DFT results

The reaction CHO2* + H* → H2 + CO2* at a full inhibitor layer of HCOOH (bound by HCOOH + NH2* → CHO2* + NH3; 4.3 per nm²) on a-Si3N4 with 4.3 NH2/nm² and 4.3 NH/nm² (1.16 nm² periodic slab model) was studied in transition-state theory on ωB97M-V//r2SCAN+rVV10 (remark: r2SCAN+rVV10 missed its lab check on layers' densities and losses; its edge-sharing tetrahedra may be unusually reactive; one patch of a glass that a learned potential made; the loss may only thin the layer; the slab has a lower form), where its log10(net TOF / s⁻¹) at 150 °C, without competing reactions equals -31.0, its log10(net TOF / s⁻¹) at 250 °C, without competing reactions equals -22.5, its log10(net TOF / s⁻¹) at 350 °C, without competing reactions equals -16.7 and its log10(net TOF / s⁻¹) at 450 °C, without competing reactions equals -12.5.
Within transition-state theory on optB88-vdW//r2SCAN+rVV10, the reaction [C4H7O2]* + HfCl4 → Cl* + [C4H7O2]HfCl3* at a full inhibitor layer of butanoic acid (bound by nPrCOOH → C4H7O2* + ½ H2; 6.3 per nm²), less one molecule per cell, on clean Ru(0001) surface (1.57 nm² supercell, gas pressure 10 Pa) (remark: not checked against measurements; from a constrained structure, not a true saddle; the product can fall back, so it assumes a further step that takes 1 s; the top may be a constrained point on the way into the layer; with estimated vibrations) is found to have a log10(net TOF / s⁻¹) at 150 °C, without competing reactions of -17.3, a log10(net TOF / s⁻¹) at 250 °C, without competing reactions of -16.0 and a log10(net TOF / s⁻¹) at 350 °C, without competing reactions of -15.5.
The reaction Hf(OtBu)4 → Hf(OtBu)3* + OtBu* (Hf(OtBu)4 = tetrakis(tert-butoxo)hafnium) at a full inhibitor layer of (dimethylamino)trimethylsilane (bound by SiMe3(NMe2) → SiC5H14N* + ½ H2; 2.0 per nm²) on clean W(110) surface (1.48 nm² supercell, gas pressure 10 Pa) was studied in transition-state theory on r2SCAN+rVV10 (remark: not checked against measurements; from a constrained structure, not a true saddle; the final products' energy is unknown; the inhibitors move aside, over an unknown barrier; with estimated vibrations), where its log10(net TOF / s⁻¹) at 150 °C, without competing reactions equals -42.9, its log10(net TOF / s⁻¹) at 250 °C, without competing reactions equals -36.1 and its log10(net TOF / s⁻¹) at 350 °C, without competing reactions equals -31.5.
The reaction O-H* + MoOCl4 → O-MoOCl3* + HCl at a full inhibitor layer of ethanol (bound by EtOH + OH* → C2H5O* + H2O; 3.4 per nm²), less one molecule per cell, on amorphous SiO2 surface with an OH density of 4.1 nm⁻² (1.45 nm² supercell, gas pressure 10 Pa) was studied in transition-state theory on optB88-vdW//r2SCAN+rVV10 (remark: not checked against measurements; an unconfirmed saddle; one patch of a glass that a learned potential made; the separated products may be too high; the slab has a lower form; with estimated vibrations), where its log10(net TOF / s⁻¹) at 250 °C, without competing reactions equals 1.5, its log10(net TOF / s⁻¹) at 400 °C, without competing reactions equals 0.9 and its log10(net TOF / s⁻¹) at 550 °C, without competing reactions equals 0.5.
Within transition-state theory on optB88-vdW//r2SCAN+rVV10, the reaction [C2H3O2]* + HfI4 → I* + [C2H3O2]HfI3* at a full inhibitor layer of acetic acid (bound by AcOH → C2H3O2* + ½ H2; 6.7 per nm²), less one molecule per cell, on clean Cu(111) surface (1.48 nm² supercell, gas pressure 10 Pa) (remark: not checked against measurements; from a constrained structure, not a true saddle; the top may be a constrained point on the way into the layer; with estimated vibrations) is found to have a log10(net TOF / s⁻¹) at 150 °C, without competing reactions of -1.7, a log10(net TOF / s⁻¹) at 250 °C, without competing reactions of -1.3 and a log10(net TOF / s⁻¹) at 350 °C, without competing reactions of -1.1.
The reaction O-H* + Ru(tmm)(CO)3 → O-Ru(CO)3(tmm·H)* (Ru(tmm)(CO)3 = tricarbonyl(trimethylenemethane)ruthenium) at a full inhibitor layer of 3-hexyne (bound by hexyne + H* → C6H11*; 2.7 per nm²), less one molecule per cell, on amorphous TiO2 surface with an OH density of 4.1 nm⁻² (1.46 nm² supercell, gas pressure 10 Pa) was studied in transition-state theory on HSE06-D3(BJ)//r2SCAN+rVV10 (remark: not checked against measurements; one patch of a glass that a learned potential made; the product can fall back, so it assumes a further step that takes 1 s; with estimated vibrations), where its log10(net TOF / s⁻¹) at 150 °C, without competing reactions equals -8.6, its log10(net TOF / s⁻¹) at 250 °C, without competing reactions equals -8.9 and its log10(net TOF / s⁻¹) at 350 °C, without competing reactions equals -9.7.
The reaction Ru(chd)(CO)3 → Ru(chd)(CO)2* + CO* (Ru(chd)(CO)3 = tricarbonyl(1,3-cyclohexadiene)ruthenium) at a full inhibitor layer of bis(dimethylamino)dimethylsilane (bound by SiMe2(NMe2)2 → SiC4H12N* + C2H6N*; 1.1 per nm²), less one molecule per cell, on clean (100)-oriented TiN surface (1.78 nm² supercell, gas pressure 10 Pa) was studied in transition-state theory on r2SCAN+rVV10 (remark: not checked against measurements; no saddle was found; the product can fall back, so it assumes a further step that takes 1 s; the products lie above the transition state; with estimated vibrations), where its log10(net TOF / s⁻¹) at 150 °C, without competing reactions equals -8.5, its log10(net TOF / s⁻¹) at 250 °C, without competing reactions equals -9.8 and its log10(net TOF / s⁻¹) at 350 °C, without competing reactions equals -10.7.
Within transition-state theory on ωB97M-V//r2SCAN+rVV10, the reaction O-[C3H9Si]* + Hf(NMe2)4 → O-Hf(NMe2)3* + [C3H9Si]NMe2 (Hf(NMe2)4 = tetrakis(dimethylamido)hafnium) at a full inhibitor layer of (diethylamino)trimethylsilane (bound by SiMe3(NEt2) + H* → SiC3H9* + C4H11N; 2.5 per nm²), less one molecule per cell, on amorphous HfO2 surface with an OH density of 6.7 nm⁻² (1.19 nm² supercell, gas pressure 10 Pa) (remark: not checked against measurements; an unconfirmed saddle; one patch of a glass that a learned potential made; other bonds change too; with estimated vibrations) is found to have a log10(net TOF / s⁻¹) at 150 °C, without competing reactions of -12.8, a log10(net TOF / s⁻¹) at 250 °C, without competing reactions of -11.8 and a log10(net TOF / s⁻¹) at 350 °C, without competing reactions of -11.1.
Within transition-state theory on HSE06-D3(BJ)//r2SCAN+rVV10, the reaction O-H* + MoO2Cl2 → O-MoO2Cl* + HCl at a full inhibitor layer of butanethiol (bound by BuSH + OH* → C4H9S* + H2O; 3.1 per nm²), less one molecule per cell, on amorphous Ta2O5 surface with an OH density of 4.7 nm⁻² (1.27 nm² supercell, gas pressure 10 Pa) (remark: not checked against measurements; an unconfirmed saddle; one patch of a glass that a learned potential made; the separated products may be too high; the slab has a lower form; with estimated vibrations) is found to have a log10(net TOF / s⁻¹) at 250 °C, without competing reactions of 4.1, a log10(net TOF / s⁻¹) at 400 °C, without competing reactions of 3.5 and a log10(net TOF / s⁻¹) at 550 °C, without competing reactions of 2.9.
Within transition-state theory on r2SCAN+rVV10, the reaction SiMe3(OMe) → SiMe3* + OMe* (SiMe3(OMe) = methoxytrimethylsilane) on amorphous Al2O3 surface with an OH density of 7.2 nm⁻² (1.11 nm² supercell, gas pressure 10 Pa) (remark: this method missed its lab check on sticking probabilities; one patch of a glass that a learned potential made; the product can fall back, so it assumes a further step that takes 1 s; the product is barely a minimum; the slab has a lower form; with estimated vibrations) is found to have a log10(net TOF / s⁻¹) at 150 °C, without competing reactions of -14.7, a log10(net TOF / s⁻¹) at 250 °C, without competing reactions of -14.8, a log10(net TOF / s⁻¹) at 350 °C, without competing reactions of -14.9 and a log10(net TOF / s⁻¹) at 450 °C, without competing reactions of -14.9.
The reaction O-H* + MoOCl4 → O-MoOCl3* + HCl on NH2/OH/NH-terminated amorphous Si2N2O (1.7, 3.4 and 3.4 groups/nm², respectively) (1.18 nm² supercell, gas pressure 10 Pa) was studied in transition-state theory on r2SCAN+rVV10 (remark: this method missed its lab check on sticking probabilities; its edge-sharing tetrahedra may be unusually reactive; one patch of a glass that a learned potential made; the adsorbed by-product has given its proton to another atom; the slab has a lower form), where its log10(net TOF / s⁻¹) at 150 °C, without competing reactions equals 4.2, its log10(net TOF / s⁻¹) at 250 °C, without competing reactions equals 4.1, its log10(net TOF / s⁻¹) at 350 °C, without competing reactions equals 3.9 and its log10(net TOF / s⁻¹) at 450 °C, without competing reactions equals 3.3.
Within transition-state theory on rev-vdW-DF2//r2SCAN+rVV10, the reaction Al(iBu)3 → C12H26Al* + H* (by C-H scission; Al(iBu)3 = triisobutylaluminium) on clean Mo(110) surface (1.54 nm² supercell, gas pressure 10 Pa) (remark: this method missed its lab check on sticking probabilities; a lower path may exist; assumes that the H is carried off; with estimated vibrations) is found to have a log10(net TOF / s⁻¹) at 150 °C, without competing reactions of 4.3, a log10(net TOF / s⁻¹) at 250 °C, without competing reactions of 4.2, a log10(net TOF / s⁻¹) at 350 °C, without competing reactions of 4.2 and a log10(net TOF / s⁻¹) at 450 °C, without competing reactions of 4.1.
The reaction MoO2Cl* + H2 → MoHOCl(OH)* on N-MoO2Cl* on AlN(0001) (surface Al terminated by 75% NH2 and 25% NH3), formed by reaction of MoO2Cl2 with N-H* and elimination of HCl (1.00 nm² supercell, gas pressure 10 Pa) was studied in transition-state theory on ωB97M-V//r2SCAN+rVV10 (remark: not checked against measurements; the polar slab has an unscreened field; the precursor's own reaction is doubtful; the product can fall back, so it assumes a further step that takes 1 s; the reference surface relaxed to a lower form; with estimated vibrations), where its log10(net TOF / s⁻¹) at 150 °C, without competing reactions equals -20.1, its log10(net TOF / s⁻¹) at 250 °C, without competing reactions equals -18.6, its log10(net TOF / s⁻¹) at 350 °C, without competing reactions equals -17.6 and its log10(net TOF / s⁻¹) at 450 °C, without competing reactions equals -16.9.
The reaction Hf(OtBu)4 → Hf(OtBu)3* + OtBu* (Hf(OtBu)4 = tetrakis(tert-butoxo)hafnium) on hydroxylated monoclinic ZrO2(-111), with 4.5 bridging OH per nm² (1.33 nm² cell, gas at 10 Pa) was studied in transition-state theory on ωB97M-V//r2SCAN+rVV10 (remark: r2SCAN+rVV10 missed its lab check on sticking probabilities; a lower path may exist; crowded by its periodic images; includes a rearrangement of the surface; the product can fall back, so it assumes a further step that takes 1 s; the saddle may be that of another motion; with estimated vibrations), where its log10(net TOF / s⁻¹) at 150 °C, without competing reactions equals -7.7, its log10(net TOF / s⁻¹) at 250 °C, without competing reactions equals -6.1, its log10(net TOF / s⁻¹) at 350 °C, without competing reactions equals -5.1 and its log10(net TOF / s⁻¹) at 450 °C, without competing reactions equals -5.1.
Within transition-state theory on r2SCAN+rVV10, the reaction [C4H9S]* + HfCl4 → Cl* + [C4H9S]HfCl3 at a full inhibitor layer of butanethiol (bound by BuSH → C4H9S* + ½ H2; 5.4 per nm²) on clean Pt(111) surface (1.67 nm² supercell, gas pressure 10 Pa) (remark: not checked against measurements; from a constrained structure, not a true saddle; the products lie above the transition state; the separated products may be too high; with estimated vibrations) is found to have a log10(net TOF / s⁻¹) at 150 °C, without competing reactions of -14.7, a log10(net TOF / s⁻¹) at 250 °C, without competing reactions of -11.9 and a log10(net TOF / s⁻¹) at 350 °C, without competing reactions of -10.0.
Within transition-state theory on optB88-vdW//r2SCAN+rVV10, the reaction Si-H* + SiH3Cl → Si-SiH3* + HCl on Si(110) at 1 ML H coverage (one H on every top-layer Si) (1.25 nm² supercell, gas pressure 10 Pa) (remark: r2SCAN+rVV10 missed its lab check on sticking probabilities; with estimated vibrations) is found to have a log10(net TOF / s⁻¹) at 150 °C, without competing reactions of -22.7, a log10(net TOF / s⁻¹) at 250 °C, without competing reactions of -18.2, a log10(net TOF / s⁻¹) at 350 °C, without competing reactions of -15.1 and a log10(net TOF / s⁻¹) at 450 °C, without competing reactions of -12.9.